Calculated properties

We ran r²SCAN-D4/SMD//B3LYP-D4 with no outer waters on the aqueous conversion of [Zn(C2HO4)(H2O)4]⁺ (octahedral, singlet, ligand bound by 2 carboxyl O, protonated at carboxyl O) to [Zn(C2HO4)(H2O)5]⁺ (octahedral, singlet, ligand bound by 1 carboxyl O, protonated at carboxyl O) (balanced by liquid water; ligand, in any protonation state: oxalate) (remark: not checked against measurements) and found that its standard Gibbs energy change at 25 °C is 4.3 kJ/mol.

When the gas-phase dissociative electron attachment e⁻ + Al(SiH3) → Al⁻ + SiH3 is calculated with B2GP-PLYP-D3(BJ)//ωB97X-D3(BJ) (remark: not checked against measurements), the thermochemical threshold energy at 0 K is 2.08 eV.

We ran r2SCAN on a Ga atom (bonded to 5 O; 3.12 Å from the defect) at interstitial H (charge -1; as a hydroxyl; nearest metals In at 2.6 Å, In at 2.7 Å, Ga at 2.8 Å, In at 2.8 Å and In at 3.0 Å) in a-InGaZnO₄ obtained at a quenching rate of 270 K ps⁻¹ (remark: such values missed their lab check; a learned potential made the glass; metals trap two of the electrons, and in HSE06 such forms are almost never as stable as charge +1; includes a lasting rearrangement of the glass) and found that its quadrupole coupling C_Q of ⁷¹Ga is -17.1 MHz and its field-gradient asymmetry η is 0.22.

We ran r2SCAN on wurtzite AlN with Cr on 41.7% of the cation sites (stress-free, one quasi-random Al28Cr20N48 cell) (remark: not checked against measurements; an electronic state is unsure) and found that its lattice constant a is 3.202 Å and its lattice constant c is 4.856 Å.